Calculations on anatase TiO2 (I41/amd) with Ce/(Ce+Ti) = 6.25% (1.8×10²¹ cm⁻³) (periodic dopants in charge state q = 0, undoped lattice parameters from r2SCAN, w/o SOC) with r2SCAN (remark: not checked against measurements) yield a mean energy of the Ce f level in the conduction band (above the valence band edge) of 3.13 eV, a bottom of the Ce f level in the conduction band (above the valence band edge) of 2.75 eV, a top of the Ce f level in the conduction band (above the valence band edge) of 3.39 eV, a filling of the Ce f level in the conduction band of 0.0 % and a share on Ce of the Ce f level in the conduction band of 80 %.